Simulation summary

TiN(111), with a full layer of O in the places of the next N, and H on one O in three, carrying the product of O-H* + Mo(MeCp)(CO)2(NO) → O-Mo(CO)2(NO)* + MeCpH, H2 adsorbed, 0.93 nm² cell by rev-vdW-DF2//r²SCAN+rVV10 (remark: not checked against measurements) -> molecular adsorption energy (negative if bound) -0.11 eV